At the PBEsol on HSE06 geometries level, the silicon-vacancy pair (Si_Zn–v_Zn) in zinc oxide (ZnO) (charge +1, spin 1/2, about C1 symmetry, nucleus: Zn with 4 O at 1.94 to 2.00 Å, 2.0 Å from the atom with the most spin, the higher in isotropic coupling's size of 2 such) shows an eQV_zz/h (⁶⁷Zn) of 11.8 MHz and a net spin within the atom's Voronoi cell of 0.015 electrons.

At the r2SCAN on HSE06 geometries level, the lithium-vacancy pair (Li_Zn–v_O) in IGZO (InGaZnO4) [#10] (Ga and Zn ordered in rows, charge 0, spin 1/2, on the O site with 3 In and 1 Zn at a mean 2.12 Å, about Cs symmetry, nucleus: Zn with 4 O at 1.97 to 2.03 Å, 4.85 Å from the atom with the most spin) (remark: this charge is never the stable one) shows an eQV_zz/h (⁶⁷Zn) of 5.89 MHz and a net spin within the atom's Voronoi cell of 0.006 electrons.